Experimentally, CoO (Fm-3m) has a shear modulus of 72 GPa (polycrystal, 298 K) and a Young's modulus of 186 GPa (cubic, polycrystal, 293 K). At the r2SCAN meta-GGA level, cubic CoO (Fm-3m, #225) shows a modulus of rigidity of 69 GPa and an elastic modulus (E) of 185 GPa.
According to r²SCAN+rVV10, the (101) surface plane of BaSrAu2As2 (Pnnm, #58) has a surface energy σ of 0.91 J/m2.